First-principles data

compound	space group	system	theory	result
Ba2CoSe2O6Cl2	Pnnm	-	DFT-PBEsol	longest Co–neighbour distance in the first coordination sphere 2.035 Å
MgCoO2	Cm	-1% biaxial strain in the (100) plane	DFT-PBE	longest Co–neighbour distance in the first coordination sphere 2.001 Å; (100) out-of-plane strain 1.069 %
Co2Cu2Al	#44	-0.5% uniaxial strain along [100]	DFT-PBEsol	longest Co–neighbour distance in the first coordination sphere 2.718 Å
Co3Ni5Si8	#6	+1% uniaxial strain along [001]	DFT-PBE	longest Co–neighbour distance in the first coordination sphere 2.749 Å; mean lateral strain ε_lat -0.392 %
IrCoSi2	P21	-2% uniaxial strain along [100]	DFT-PBEsol	longest Co–neighbour distance in the first coordination sphere 2.835 Å; mean lateral strain ε_lat 0.763 %
RuCoNi2Si8	#8	+2% uniaxial strain along [100]	DFT-PBEsol	longest Co–neighbour distance in the first coordination sphere 2.338 Å; mean lateral strain ε_lat -0.559 %
La2Co3	Cmce	-	DFT-PBEsol	longest Co–neighbour distance in the first coordination sphere 2.411 Å
RuCo3NiSi10	#44	-	DFT (r2SCAN)	longest Co–neighbour distance in the first coordination sphere 2.318 Å